## tetragonal Sr4As2O(001) on a rhombohedral Ga2O3(10-11) substrate
r2SCAN+rVV10 with HSE06 band edges results
valence offset (film less substrate): 3.68 eV
conduction offset (film less substrate): 0.79 eV

## PbZr0.5Sn0.5O3/LaScO3 on PbZr0.5Sn0.5O3(001)
a dielectric-dependent hybrid with spin–orbit coupling results
remark: this method failed a lab check: barrier for electrons
electron barrier from the first layer into the second: 1.832 eV